DFT results

Crystal  Space group  Theory  Shear modulus μ [GPa]  E [GPa]  Poisson ratio  Calculated density [g/cm³]  B [GPa]  Universal anisotropy factor A_U
CsDyS2  R-3m  r²SCAN+rVV10  29.4  73.3  0.25  5.23  48.3  0.64
Cu2TaSe4  P-42m  r²SCAN+rVV10  13.6  34.9  0.28  6.15  21.1  4.0